Cu (copper) (Fm-3m), ordered substitutional alloy with La occupying 1/16 of the Cu sites, Cu15La (neutral, Im-3m), loaded in tension along [110] with the transverse and shear stresses relaxed
functional: DFT-PBEsol
tensile Cauchy stress σ at a strain of 1%: 0.70 GPa
tensile Cauchy stress σ at a strain of 2.5%: 1.39 GPa
tensile Cauchy stress σ at a strain of 3.8%: 1.70 GPa
tensile Cauchy stress σ at a strain of 4.4%: 1.74 GPa
tensile Cauchy stress σ at a strain of 5%: 1.81 GPa
tensile Cauchy stress σ at a strain of 5.3%: 1.77 GPa

α-cristobalite SiO2(101) with a single-silanol density of 4.9 nm⁻², band of the O-H stretch of OH bonded to Si (one mode per cell) at the reacting site before the step O-Ru(C5H5)* + HCOOH → O-Ru(O2CH)* + CpH (earlier: RuCp2 binds at O-H and loses Cp as CpH), lateral cell size 1.6 nm²
functional: r2SCAN+rVV10
mean internuclear distance r of the bonds taking part in the stretch: 0.964 Å
longitudinal Cartesian force constant between the bonded atoms: 49.0 eV/Å²

amorphous indium-zinc oxide (1:3 In:Zn), O atom (bonded to 2 In and 2 Zn; 3.92 Å from the defect) at an O vacancy holding one H (charge -1; as H on metal; the missing O was bonded to 3 In and 1 Zn; nearest metals In at 1.6 Å, In at 2.0 Å, Zn at 2.3 Å, In at 2.7 Å and In at 3.6 Å)
functional: LAK on r2SCAN geometries
remark: such values missed their lab check; a learned potential made the glass; it may ionize in a larger cell; metals trap two of the electrons, and in HSE06 such forms are almost never as stable as charge +1
oxygen-17 quadrupolar coupling C_Q: -1.49 MHz

zinc-blende indium phosphide (F-43m), Bi replacing In (BiIn), μ_tot(q = +1) = 1 μB, μ_tot(q = 0) = 0 μB
functional: hybrid DFT (HSE06)
remark: such barriers missed their lab check, and real ones can be far lower
classical thermal barrier for electron capture from the 1D configuration-coordinate model, starting charge state +1: 0.30 eV
non-radiative electron-capture barrier by Marcus theory, starting from charge state +1: 0.33 eV
classical activation energy for hole capture at charge 0, from the CC diagram: 0.73 eV
ΔE_b for h⁺ capture (Marcus), initial charge state 0: 0.57 eV